Relaxed structures from a DFT study of WF6 adsorbed on Si-terminated tetragonal WSi2(112) precovered with 6.4 Cl per nm²

They can include metastable forms and reference structures, such as a clean host or a free molecule. Learned potentials proposed many of the starting structures, and made any amorphous part.

A slab (Cl8F6Si60W25), relaxed in rev-vdW-DF2 with the first 48 atoms held:
99
Lattice="12.8777 0 0 -3.2607 9.6582 0 0 0 27.5" pbc="T T F"
Si 3.079 3.092 6
Si 9.518 3.092 6
Si -0.154 6.311 6
Si 6.285 6.311 6
Si 3.051 9.531 6
Si 9.49 9.531 6
Si 5.51 2.3 6.67
Si 11.949 2.3 6.67
Si 2.276 5.519 6.67
Si 8.715 5.519 6.67
Si -0.957 8.739 6.67
Si 5.482 8.739 6.67
W 1.479 1.485 7.322
W 7.918 1.485 7.322
W 4.685 4.705 7.322
W 11.124 4.705 7.322
W 1.451 7.924 7.322
W 7.89 7.924 7.322
Si 3.887 0.671 7.973
Si 10.326 0.671 7.973
Si 0.654 3.89 7.973
Si 7.093 3.89 7.973
Si 3.86 7.109 7.973
Si 10.299 7.109 7.973
Si 3.085 3.098 8.643
Si 9.524 3.098 8.643
Si -0.148 6.317 8.643
Si 6.29 6.317 8.643
Si 3.057 9.537 8.643
Si 9.496 9.537 8.643
W 5.493 2.283 9.294
W 11.932 2.283 9.294
W 2.26 5.503 9.294
W 8.699 5.503 9.294
W -0.973 8.722 9.294
W 5.465 8.722 9.294
Si 1.462 1.468 9.946
Si 7.901 1.468 9.946
Si 4.668 4.688 9.946
Si 11.107 4.688 9.946
Si 1.435 7.907 9.946
Si 7.874 7.907 9.946
Si 3.893 0.676 10.616
Si 10.332 0.676 10.616
Si 0.66 3.896 10.616
Si 7.099 3.896 10.616
Si 3.866 7.115 10.616
Si 10.304 7.115 10.616
W 3.07 3.089 11.249
W 9.509 3.09 11.257
W -0.143 6.306 11.262
W 6.296 6.306 11.253
W 3.042 9.533 11.277
W 9.481 9.532 11.275
Si 2.273 5.519 11.877
Si 8.716 5.516 11.875
Si -0.959 8.736 11.877
Si 5.479 8.738 11.875
Si 5.505 2.281 12.018
Si 11.942 2.284 12.02
Si 1.462 1.494 12.721
Si 7.903 1.5 12.728
Si 4.681 4.664 12.754
Si 11.123 4.666 12.774
Si 1.456 7.894 12.774
Si 7.891 7.894 12.768
W 3.887 7.114 13.124
W 10.321 7.115 13.129
W 3.868 0.672 13.174
W 10.306 0.671 13.175
W 0.714 3.953 13.176
W 7.146 3.956 13.173
Si 3.091 3.047 13.827
Si 9.527 3.065 13.845
Si 6.265 6.275 13.828
Si 3.179 9.436 13.85
Si 9.606 9.437 13.847
Si -0.173 6.274 13.85
Si 2.554 5.409 14.479
Si 8.915 5.465 14.482
Si -0.785 8.637 14.513
Si 5.676 8.616 14.512
Si 5.14 1.31 15.149
Si 11.567 1.315 15.151
Cl -0.047 3.085 15.439
Cl 6.342 3.128 15.451
Cl 2.549 5.402 16.568
Cl 8.729 5.516 16.562
Cl 5.418 8.482 16.581
Cl -1.089 8.623 16.579
Cl 5.051 0.778 17.129
Cl 11.457 0.812 17.137
F -0.861 5.475 17.15
F 0.417 3.844 18.759
F 10.681 3.925 18.79
W -0.847 5.185 18.991
F 0.509 6.439 19.168
F -2.119 6.518 19.208
F -0.831 4.891 20.821

A slab (Cl8F6Si60W25), relaxed in rev-vdW-DF2 with the first 48 atoms held:
99
Lattice="12.8777 0 0 -3.2607 9.6582 0 0 0 27.5" pbc="T T F"
Si 3.079 3.092 6
Si 9.518 3.092 6
Si -0.154 6.311 6
Si 6.285 6.311 6
Si 3.051 9.531 6
Si 9.49 9.531 6
Si 5.51 2.3 6.67
Si 11.949 2.3 6.67
Si 2.276 5.519 6.67
Si 8.715 5.519 6.67
Si -0.957 8.739 6.67
Si 5.482 8.739 6.67
W 1.479 1.485 7.322
W 7.918 1.485 7.322
W 4.685 4.705 7.322
W 11.124 4.705 7.322
W 1.451 7.924 7.322
W 7.89 7.924 7.322
Si 3.887 0.671 7.973
Si 10.326 0.671 7.973
Si 0.654 3.89 7.973
Si 7.093 3.89 7.973
Si 3.86 7.109 7.973
Si 10.299 7.109 7.973
Si 3.085 3.098 8.643
Si 9.524 3.098 8.643
Si -0.148 6.317 8.643
Si 6.29 6.317 8.643
Si 3.057 9.537 8.643
Si 9.496 9.537 8.643
W 5.493 2.283 9.294
W 11.932 2.283 9.294
W 2.26 5.503 9.294
W 8.699 5.503 9.294
W -0.973 8.722 9.294
W 5.465 8.722 9.294
Si 1.462 1.468 9.946
Si 7.901 1.468 9.946
Si 4.668 4.688 9.946
Si 11.107 4.688 9.946
Si 1.435 7.907 9.946
Si 7.874 7.907 9.946
Si 3.893 0.676 10.616
Si 10.332 0.676 10.616
Si 0.66 3.896 10.616
Si 7.099 3.896 10.616
Si 3.866 7.115 10.616
Si 10.304 7.115 10.616
W 3.07 3.09 11.254
W 9.509 3.09 11.253
W -0.143 6.307 11.255
W 6.297 6.305 11.255
W 3.042 9.533 11.273
W 9.482 9.533 11.28
Si 2.274 5.517 11.874
Si 8.712 5.518 11.878
Si -0.959 8.739 11.879
Si 5.481 8.735 11.874
Si 5.503 2.281 12.022
Si 11.944 2.281 12.018
Si 1.462 1.498 12.734
Si 7.902 1.5 12.721
Si 4.68 4.662 12.761
Si 11.12 4.667 12.755
Si 1.456 7.894 12.775
Si 7.896 7.895 12.772
W 3.887 7.111 13.122
W 10.325 7.115 13.128
W 3.871 0.673 13.182
W 10.305 0.671 13.172
W 0.707 3.957 13.175
W 7.148 3.954 13.177
Si 3.084 3.053 13.842
Si 9.525 3.052 13.834
Si -0.172 6.275 13.832
Si 6.268 6.271 13.832
Si 3.189 9.432 13.838
Si 9.613 9.441 13.861
Si 2.515 5.437 14.476
Si 8.975 5.421 14.484
Si -0.76 8.617 14.519
Si 5.681 8.61 14.511
Si 11.563 1.333 15.143
Si 5.166 1.285 15.155
Cl -0.108 3.144 15.447
Cl 6.343 3.121 15.461
Cl 8.896 5.427 16.572
Cl 2.42 5.508 16.559
Cl -1.006 8.478 16.589
Cl 5.417 8.471 16.578
Cl 5.19 0.662 17.11
Cl 11.417 0.831 17.125
F 2.34 2.178 17.488
F 0.426 3.314 18.851
F 0.992 0.769 19.255
W 1.953 2.356 19.303
F 2.944 3.924 19.356
F 3.479 1.395 19.739
F 1.539 2.556 21.099

A slab (Cl8F6Si60W25), relaxed in rev-vdW-DF2 with the first 48 atoms held:
99
Lattice="12.8777 0 0 -3.2607 9.6582 0 0 0 27.5" pbc="T T F"
Si 3.079 3.092 6
Si 9.518 3.092 6
Si -0.154 6.311 6
Si 6.285 6.311 6
Si 3.051 9.531 6
Si 9.49 9.531 6
Si 5.51 2.3 6.67
Si 11.949 2.3 6.67
Si 2.276 5.519 6.67
Si 8.715 5.519 6.67
Si -0.957 8.739 6.67
Si 5.482 8.739 6.67
W 1.479 1.485 7.322
W 7.918 1.485 7.322
W 4.685 4.705 7.322
W 11.124 4.705 7.322
W 1.451 7.924 7.322
W 7.89 7.924 7.322
Si 3.887 0.671 7.973
Si 10.326 0.671 7.973
Si 0.654 3.89 7.973
Si 7.093 3.89 7.973
Si 3.86 7.109 7.973
Si 10.299 7.109 7.973
Si 3.085 3.098 8.643
Si 9.524 3.098 8.643
Si -0.148 6.317 8.643
Si 6.29 6.317 8.643
Si 3.057 9.537 8.643
Si 9.496 9.537 8.643
W 5.493 2.283 9.294
W 11.932 2.283 9.294
W 2.26 5.503 9.294
W 8.699 5.503 9.294
W -0.973 8.722 9.294
W 5.465 8.722 9.294
Si 1.462 1.468 9.946
Si 7.901 1.468 9.946
Si 4.668 4.688 9.946
Si 11.107 4.688 9.946
Si 1.435 7.907 9.946
Si 7.874 7.907 9.946
Si 3.893 0.676 10.616
Si 10.332 0.676 10.616
Si 0.66 3.896 10.616
Si 7.099 3.896 10.616
Si 3.866 7.115 10.616
Si 10.304 7.115 10.616
W 3.07 3.09 11.252
W 9.509 3.09 11.253
W -0.142 6.306 11.256
W 6.296 6.306 11.256
W 3.042 9.533 11.278
W 9.481 9.533 11.279
Si 2.274 5.518 11.878
Si 8.713 5.518 11.875
Si -0.959 8.737 11.876
Si 5.48 8.736 11.877
Si 5.505 2.281 12.019
Si 11.943 2.282 12.02
Si 1.461 1.497 12.727
Si 7.901 1.497 12.725
Si 4.682 4.665 12.757
Si 11.121 4.665 12.759
Si 1.457 7.894 12.773
Si 7.895 7.894 12.774
W 3.886 7.113 13.127
W 10.325 7.114 13.125
W 3.868 0.672 13.175
W 10.306 0.672 13.176
W 0.71 3.955 13.175
W 7.149 3.955 13.174
Si 3.088 3.05 13.833
Si 9.526 3.052 13.834
Si -0.17 6.273 13.834
Si 6.269 6.272 13.834
Si 3.178 9.436 13.854
Si 9.615 9.437 13.856
Si 2.54 5.417 14.484
Si 8.972 5.424 14.477
Si -0.762 8.614 14.512
Si 5.677 8.613 14.515
Si 5.139 1.318 15.146
Si 11.572 1.319 15.15
Cl 6.35 3.127 15.446
Cl -0.089 3.128 15.453
Cl 2.469 5.42 16.572
Cl 8.908 5.451 16.563
Cl -1.024 8.484 16.582
Cl 5.418 8.477 16.584
Cl 5.024 0.8 17.128
Cl 11.455 0.809 17.135
F 5.774 4.59 18.378
F 7.669 2.795 18.569
F 8.003 5.171 19.647
W 6.724 3.834 19.787
F 5.441 2.501 19.936
F 5.774 4.876 20.991
F 7.679 3.067 21.179

A slab (Cl8F6Si60W25), relaxed in rev-vdW-DF2 with the first 48 atoms held:
99
Lattice="12.8777 0 0 -3.2607 9.6582 0 0 0 27.5" pbc="T T F"
Si 3.079 3.092 6
Si 9.518 3.092 6
Si -0.154 6.311 6
Si 6.285 6.311 6
Si 3.051 9.531 6
Si 9.49 9.531 6
Si 5.51 2.3 6.67
Si 11.949 2.3 6.67
Si 2.276 5.519 6.67
Si 8.715 5.519 6.67
Si -0.957 8.739 6.67
Si 5.482 8.739 6.67
W 1.479 1.485 7.322
W 7.918 1.485 7.322
W 4.685 4.705 7.322
W 11.124 4.705 7.322
W 1.451 7.924 7.322
W 7.89 7.924 7.322
Si 3.887 0.671 7.973
Si 10.326 0.671 7.973
Si 0.654 3.89 7.973
Si 7.093 3.89 7.973
Si 3.86 7.109 7.973
Si 10.299 7.109 7.973
Si 3.085 3.098 8.643
Si 9.524 3.098 8.643
Si -0.148 6.317 8.643
Si 6.29 6.317 8.643
Si 3.057 9.537 8.643
Si 9.496 9.537 8.643
W 5.493 2.283 9.294
W 11.932 2.283 9.294
W 2.26 5.503 9.294
W 8.699 5.503 9.294
W -0.973 8.722 9.294
W 5.465 8.722 9.294
Si 1.462 1.468 9.946
Si 7.901 1.468 9.946
Si 4.668 4.688 9.946
Si 11.107 4.688 9.946
Si 1.435 7.907 9.946
Si 7.874 7.907 9.946
Si 3.893 0.676 10.616
Si 10.332 0.676 10.616
Si 0.66 3.896 10.616
Si 7.099 3.896 10.616
Si 3.866 7.115 10.616
Si 10.304 7.115 10.616
W 9.509 3.089 11.249
W 3.07 3.09 11.257
W -0.143 6.306 11.253
W 6.296 6.306 11.262
W 3.042 9.532 11.275
W 9.481 9.533 11.277
Si 2.277 5.516 11.875
Si 8.711 5.519 11.877
Si -0.96 8.738 11.875
Si 5.48 8.736 11.877
Si 5.503 2.284 12.02
Si 11.943 2.281 12.018
Si 1.464 1.5 12.728
Si 7.901 1.494 12.721
Si 4.684 4.665 12.773
Si 11.12 4.664 12.755
Si 1.453 7.894 12.768
Si 7.895 7.893 12.775
W 3.882 7.114 13.129
W 10.326 7.114 13.124
W 3.867 0.671 13.176
W 10.307 0.672 13.174
W 0.707 3.956 13.173
W 7.152 3.953 13.176
Si 9.53 3.048 13.828
Si 3.088 3.064 13.844
Si -0.174 6.275 13.828
Si 6.266 6.273 13.85
Si 3.169 9.437 13.847
Si 9.617 9.436 13.85
Si 8.991 5.41 14.48
Si 2.479 5.463 14.482
Si -0.764 8.616 14.513
Si 5.655 8.635 14.514
Si 11.58 1.31 15.149
Si 5.131 1.311 15.152
Cl 6.389 3.086 15.44
Cl -0.096 3.128 15.452
Cl 8.98 5.406 16.568
Cl 2.295 5.514 16.562
Cl -1.022 8.483 16.581
Cl 5.353 8.614 16.58
Cl 5.028 0.8 17.136
Cl 11.49 0.778 17.13
F 5.59 5.47 17.178
F 6.858 3.795 18.751
F 4.243 3.864 18.752
W 5.585 5.123 19.009
F 6.934 6.376 19.24
F 4.305 6.444 19.253
F 5.58 4.771 20.829
